{"formula": "ferroelectric NaNO2", "xc": "r²SCAN", "E_form [eV/atom]": -0.93, "measured": "formation enthalpy = -358.65 kJ/mol (298 K)"}
{"formula": "TiRu2", "sg": "Cmcm", "xc": "LDA", "remark": "doubtful: it includes the strain energy of another functional's geometry", "E_form [eV/atom]": -0.19}
{"formula": "Sr4ZnAu", "sg": "P4/mmm", "xc": "HSE06", "remark": "doubtful: it includes the strain energy of another functional's geometry", "E_form [eV/atom]": -0.19}
{"formula": "TiNiAl2", "sg": "P4/mmm", "xc": "PET-OMat-S (machine-learned potential)", "E_form [eV/atom]": -0.55}
{"formula": "BaNiZnAs2", "sg": "I-4m2", "xc": "SevenNet-l3i5 (machine-learned potential)", "E_form [eV/atom]": -0.60}
{"formula": "AgCoP", "sg": "P4/nmm", "xc": "SOGGA", "E_form [eV/atom]": -0.28}
{"formula": "CaLa2GeN", "sg": "P4/mmm", "xc": "PET-MAD-S 1.6 (machine-learned potential)", "E_form [eV/atom]": -1.05}
{"formula": "Sc2TiB6", "sg": "P6/mmm", "xc": "LDA", "E_form [eV/atom]": -0.98}
{"formula": "Na2Ta2SeS3", "sg": "P3m1", "xc": "RPA@r²SCAN", "E_form [eV/atom]": -1.36}
{"formula": "Sr2In2Si2PN5", "sg": "P1", "xc": "PBEsol", "E_form [eV/atom]": -0.69}
{"formula": "Mo2RhC", "sg": "P63/mmc", "xc": "r²SCAN+SOC", "E_form [eV/atom]": -0.06}
{"formula": "MnGa2Se4", "sg": "I-4", "xc": "vdW-DF2", "E_form [eV/atom]": -0.57}
{"formula": "Bi3SbSe3Te3", "sg": "R3m", "xc": "r²SCAN+D3(BJ)", "E_form [eV/atom]": -0.32}
{"formula": "Cd2SeTe", "sg": "I-42d", "xc": "LDA", "E_form [eV/atom]": -0.45}
{"formula": "InSn3C3N", "sg": "Pm", "xc": "LAK", "remark": "doubtful: it includes the strain energy of another functional's geometry", "E_form [eV/atom]": 0.54}
{"formula": "NaBeSb", "sg": "P4/nmm", "xc": "HSE06", "E_form [eV/atom]": -0.23}